crystal	symmetry	theory	remark	ρ_calc [g/cc]	measured
CF₂GdKO₃	Fddd	DFT (r2SCAN)	-	4.59	-
Pd₄Si₃Sm₄	C2/c	DFT (r2SCAN)	-	8.36	-
Ca₅CdPb₃	P6₃/mcm	DFT (r2SCAN)	-	5.71	-
AuLa₂Ni₄Sb₃	P4̄m2	DFT (r2SCAN)	-	9.03	-
Cs₃O	P6₃/mcm	r2SCAN+rVV10	elastically unstable	2.83	-
SrCa4Rh	Immm	DFT (r2SCAN)	elastically unstable	2.55	-
LiTe₃	Im3̄m	r2SCAN+rVV10	-	5.72	LiTe3 (trigonal, P-3c1): density = 5.53 g/cm³ (X-ray density)
Co3(PO4)4	P21/c	r2SCAN+U	-	3.07	-
Bi₂MnO₆Ti	Pm	r2SCAN+U	-	7.08	-
AsMg₂O₇P	Cm	DFT (r2SCAN)	-	3.59	-
Ba₇O₂Sn₃	Cmmm	DFT (r2SCAN)	-	5.57	-
Ba₂MnSe₆Ti	P3̄m1	r2SCAN+rVV10	elastically unstable	5.56	-